Formula, Space group, System, Functional, Result
Fr5AuBr4, #69, "sulfur dopant on a bromine site (site 2 of 2), sublattice concentration 1/12", r2SCAN+D4, total spin magnetic moment of the cell 1 μB; largest single-site spin moment (m_max) 0.897 μB
HfSHBr, #160, -, PET-OMat-S+D3(BJ) (machine-learned potential), mean atomic volume 17.2 Å3/atom